Calculated properties

Within r²SCAN+rVV10, orthorhombic Ba2OBr2 (space group Ibam) is found to have an electron m* (∥ c) of 0.49 m_e, an electron mass parallel to the b-axis of 0.52 m_e and an electron m* (∥ a) of 0.83 m_e. Within DFT (r2SCAN), monoclinic Pt2Pd8Te (space group C2/m) is found to have a 450 nm reflectance of 64 %, a 550 nm reflectance of 69 %, a 633 nm reflectance of 70 % and a 650 nm reflectance of 70 %. CsRuV2O8 (space group C2/m) was studied in DFT (r2SCAN), where its electron effective mass for density of states calculations equals 4.5 m_e, its effective density of states in the conduction band at 300 K equals 2.4e+20 cm⁻³, its spacing of the two lowest conduction bands in the spin channel of the CBM equals 0.23 eV, its hole eff. mass equals 6.2 m_e, its effective hole mass for density of states calculations equals 8.4 m_e and its valence-band effective DOS at 300 K equals 6.1e+20 cm⁻³. Within DFT (r2SCAN), NiAs-type TiAs (space group P6_3/mmc) is found to have an ε_2^inter(3 eV) of 13 and an ε_2^inter(5 eV) of 9.5.